DFT results

[r²SCAN+SOC] AsP, lead substituting for arsenic in a sheet, site fraction 1/16 (remark: doubtful: it includes the strain energy of another functional's geometry): ΔE_sub = 1.24 eV
[hybrid DFT (HSE06)] SnCr₂Ag₂S₆ (No. 12), (110) slab, 10.3 Å thick film: maximum atom-resolved spin moment = 3.058 μ_B